Calculated properties

* GeSi4C (P3m1, trigonal), +1% (0001) biaxial strain: vdW-DF-cx electronic density of states near the Fermi level (within about 0.2 eV) 0.125 states/eV per atom
* Pd5ZnSe (P4/mmm, tetragonal): r²SCAN+rVV10 electronic density of states near the Fermi level (within about 0.2 eV) 0.259 states/eV per atom
* In2PSb (R3m, rhombohedral), in the In2AsSb lattice: GGA-PBEsol electronic density of states near the Fermi level (within about 0.2 eV) 0.061 states/eV per atom
* AlCu (P4/nmm, tetragonal): GGA-PBE electronic density of states near the Fermi level (within about 0.2 eV) 0.369 states/eV per atom, Fermi-surface average of vF 8.925 10⁵ m/s, intraband plasma frequency ωp (isotropic average) 8.616 eV, basal-plane Drude plasma energy ħω_p 8.722 eV, ħω_p,c 8.398 eV, ρ × λ (directional average) 7.319 10⁻¹⁶ Ω m²
* Cu (Fm-3m): r²SCAN+SOC electronic density of states near the Fermi level (within about 0.2 eV) 0.283 states/eV per atom, Fermi-surface average of vF 11.50 10⁵ m/s
* HfZr (R-3m, rhombohedral), under 3 GPa pressure: GGA-PBE electronic density of states near the Fermi level (within about 0.2 eV) 1.474 states/eV per atom, Fermi-surface average of vF 4.634 10⁵ m/s, ΔH relative to P-6m2 58.56 meV atom⁻¹
* TaHfS3Te (P3m1), at 0.5 GPa: r²SCAN+rVV10 electronic density of states near the Fermi level (within about 0.2 eV) 0.493 states/eV per atom
* Al3Ir (P63/mmc): GGA-PBEsol electronic density of states near the Fermi level (within about 0.2 eV) 0.293 states/eV per atom